Simulation summary

NH3 on N-precovered (6.2 N/nm²) Ru/Si-terminated CsCl-type RuSi(110), lateral cell area: 0.97 nm² by rev-vdW-DF2 (remark: the surface itself rearranges) => net Bader charge of the adsorbate 0.03 e, Δφ on adsorption -1.59 eV, highest harmonic vibrational frequency of the adsorbate 3437 1/cm
SiMe3Cl adsorbed on GaN(10-10), with one OH on each top Ga and one H on each top N, non-dissociative adsorption, θ = 1.01 nm⁻² by r²SCAN+rVV10 (remark: at best metastable, as a reacted form is lower in r2SCAN+rVV10) => net Bader charge of the adsorbate 0.01 e, vacuum-level change caused by the adsorbate -0.54 eV
Hf(NH2)Cp2Cl2 adsorbed on Hf/N-terminated HfN(100) by rev-vdW-DF2 (remark: an adsorbate's ring lies on the surface, and has nearly left its metal) => net Bader charge of the adsorbate -2.00 e, ΔWF on adsorption, 1.54 nm² per adsorbate 0.07 eV, highest harmonic vibrational frequency of the adsorbate 3371 1/cm
HCHO adsorbed on Ir(111) precovered with 7.8 Cl per nm², 1.03 nm² cell by rev-vdW-DF2 (remark: the layer rearranges into a higher form than its reference, and a lower one may exist; an adsorbed state may be short-lived; the search may have missed a lower arrangement of the layer) => net Bader charge of the adsorbate 0.01 e, Δφ on adsorption -0.60 eV, highest harmonic vibrational frequency of the adsorbate 3083 1/cm